Calculated properties

Task: estimate the r²SCAN+rVV10 result for SrOsSi [P4/nmm].
Answer: mass density 7.32 g/cm^3, E_coh per atom 5.56 eV atom⁻¹ and DOS(E_F) 0.346 per eV per atom

Q: What does r²SCAN+U+rVV10 give for LiMnCl4 [Fdd2]?
A: The mass density is 2.71 g/cm^3.

Task: estimate the r²SCAN+rVV10 result for NbSeCl₃ [P2/c, monoclinic].
Answer: mass density 3.73 g/cm^3, signed distance to the hull of all other phases (positive above) -6 meV per atom and E_coh per atom 4.08 eV atom⁻¹

Q: What does r²SCAN give for SmBeHS₂ [P6₃mc, hexagonal]?
A: The mass density is 4.60 g/cm^3.

Q: What does r²SCAN+rVV10 give for VIBr2 [C2/c]?
A: The mass density is 4.60 g/cm^3, the signed distance to the hull of all other phases (positive above) is 25 meV per atom, the E_coh per atom is 3.32 eV atom⁻¹ and the DOS(E_F) is 0.18 per eV per atom.

Task: estimate the r²SCAN result for CaMn₆Ga₄Sn₂ [Amm2, orthorhombic].
Answer: mass density 6.59 g/cm^3, signed distance to the hull of all other phases (positive above) 58 meV per atom, E_coh per atom 3.25 eV atom⁻¹ and DOS(E_F) 0.42 per eV per atom

Task: estimate the r²SCAN result for K₂MgFeH₆ [Fm3̄m, cubic].
Answer: mass density 2.53 g/cm^3, signed distance to the hull of all other phases (positive above) 114 meV per atom and E_coh per atom 2.36 eV atom⁻¹

Task: estimate the r²SCAN+rVV10 result for TlCuFe2S4 [P4122].
Answer: mass density 4.62 g/cm^3, signed distance to the hull of all other phases (positive above) 59 meV per atom and E_coh per atom 4.07 eV atom⁻¹

Q: What does r²SCAN give for CePd₄Al₈ [I4/mmm, tetragonal]?
A: The mass density is 6.11 g/cm^3, the E_coh per atom is 4.51 eV atom⁻¹ and the DOS(E_F) is 0.40 per eV per atom.

Task: estimate the r²SCAN+U result for CrCO3 [C2/m].
Answer: mass density 2.70 g/cm^3 and signed distance to the hull of all other phases (positive above) 245 meV per atom

Task: estimate the r²SCAN+rVV10 result for NiIn₂Se₄ [P3̄m1, trigonal].
Answer: mass density 5.63 g/cm^3

Task: estimate the r²SCAN+rVV10 result for GdZnI₅ [Cc, monoclinic].
Answer: mass density 5.11 g/cm^3, signed distance to the hull of all other phases (positive above) 27 meV per atom and E_coh per atom 3.06 eV atom⁻¹

Task: estimate the vdW-DF3-opt2 result for LiDyS₂ [P6₃/mmc, hexagonal].
Answer: mass density 4.68 g/cm^3 and signed distance to the hull of all other phases (positive above) 57 meV per atom

Q: What does GGA-PBE give for Fe₃Co₈Ga [Immm, orthorhombic]?
A: The mass density is 8.57 g/cm^3, the signed distance to the hull of all other phases (positive above) is 51 meV per atom, the E_coh per atom is 4.84 eV atom⁻¹ and the DOS(E_F) is 1.09 per eV per atom.

Q: What does r²SCAN+U give for KDy2NiO5 [P21/c]?
A: The mass density is 7.22 g/cm^3.

Q: What does r²SCAN give for HfO [P6̄2m, hexagonal]?
A: The mass density is 12.98 g/cm^3, the signed distance to the hull of all other phases (positive above) is 80 meV per atom, the E_coh per atom is 7.39 eV atom⁻¹ and the DOS(E_F) is 0.01 per eV per atom.

In experiments on YMgAl4 (MgZn2 type, P63/mmc), the density is 3.48 g/cm³ (X-ray density, X-ray diffraction).
Q: What does r²SCAN give for YMgAl₄ [P6₃mc, hexagonal]?
A: The mass density is 3.17 g/cm^3, the signed distance to the hull of all other phases (positive above) is 35 meV per atom, the E_coh per atom is 3.65 eV atom⁻¹ and the DOS(E_F) is 0.51 per eV per atom.

Experimentally, Ag2CO3 (monoclinic, P21/m) has a density of 6.077 g/cm³ (293 K).
Q: What does PBE+D3 give for Ag₂CO₃ [C2/c, monoclinic]?
A: The mass density is 5.84 g/cm^3.

Task: estimate the GGA-PBE result for Na₂PtS₂ [Cmc2₁, orthorhombic].
Answer: mass density 4.90 g/cm^3, signed distance to the hull of all other phases (positive above) -54 meV per atom and E_coh per atom 3.64 eV atom⁻¹

Q: What does r²SCAN give for LiLaMgSb₂ [P3m1, trigonal]?
A: The mass density is 4.78 g/cm^3, the signed distance to the hull of all other phases (positive above) is 11 meV per atom and the E_coh per atom is 3.49 eV atom⁻¹.

Task: estimate the r²SCAN result for Th2PaO6 [Immm].
Answer: mass density 10.14 g/cm^3, signed distance to the hull of all other phases (positive above) 14 meV per atom and E_coh per atom 7.98 eV atom⁻¹

Q: What does r²SCAN+U give for Ba₂NiO₃ [Cmcm, orthorhombic]?
A: The mass density is 5.95 g/cm^3 and the signed distance to the hull of all other phases (positive above) is 39 meV per atom.

Measurements on BaNiS2 (P4/nmm) find a density of 4.94 g/cm³ (tetragonal, single crystal, directly measured density).
Q: What does r²SCAN give for BaNiS₂ [P4/nmm, tetragonal]?
A: The mass density is 4.82 g/cm^3, the signed distance to the hull of all other phases (positive above) is 10 meV per atom, the E_coh per atom is 4.58 eV atom⁻¹ and the DOS(E_F) is 0.30 per eV per atom.

Task: estimate the r²SCAN result for Sr₂SiP₄ [I4̄2d, tetragonal].
Answer: mass density 3.24 g/cm^3, signed distance to the hull of all other phases (positive above) -1 meV per atom and E_coh per atom 4.02 eV atom⁻¹

Task: estimate the r²SCAN result for La(CN₂)Cl [Pnma, orthorhombic].
Answer: mass density 4.43 g/cm^3, signed distance to the hull of all other phases (positive above) -47 meV per atom and E_coh per atom 5.95 eV atom⁻¹

Task: estimate the GGA-PBE result for Ta₆OsSi₂ [I4/mcm, tetragonal].
Answer: mass density 14.60 g/cm^3, signed distance to the hull of all other phases (positive above) 59 meV per atom, E_coh per atom 7.81 eV atom⁻¹ and DOS(E_F) 0.77 per eV per atom

When PuH3 (hexagonal) is measured, the density is 9.61 g/cm³.
Q: What does r²SCAN give for PuH3 [I4/mmm]?
A: The mass density is 11.05 g/cm^3, the signed distance to the hull of all other phases (positive above) is 45 meV per atom, the E_coh per atom is 3.11 eV atom⁻¹ and the DOS(E_F) is 0.09 per eV per atom.

Task: estimate the r²SCAN result for Mn₂Ni₄AlSi [R3̄m, rhombohedral].
Answer: mass density 7.12 g/cm^3, signed distance to the hull of all other phases (positive above) 34 meV per atom, E_coh per atom 4.64 eV atom⁻¹ and DOS(E_F) 0.54 per eV per atom

Task: estimate the r²SCAN+rVV10 result for CsTaF₆ [R3̄, rhombohedral].
Answer: mass density 5.18 g/cm^3, signed distance to the hull of all other phases (positive above) -62 meV per atom and E_coh per atom 5.37 eV atom⁻¹

Q: What does r²SCAN give for CrNiSi [Imma, orthorhombic]?
A: The mass density is 6.43 g/cm^3, the E_coh per atom is 4.68 eV atom⁻¹ and the DOS(E_F) is 0.092 per eV per atom.

Q: What does r²SCAN+rVV10 give for Sr₂Pd₂Sb [C2/c, monoclinic]?
A: The mass density is 6.86 g/cm^3, the signed distance to the hull of all other phases (positive above) is 55 meV per atom, the E_coh per atom is 3.98 eV atom⁻¹ and the DOS(E_F) is 0.41 per eV per atom.

Q: What does GGA-PBE give for YRuIrGa₂ [P4/nmm, tetragonal] (spin-unpolarized)?
A: The mass density is 9.52 g/cm^3, the E_coh per atom is 5.25 eV atom⁻¹ and the DOS(E_F) is 0.72 per eV per atom.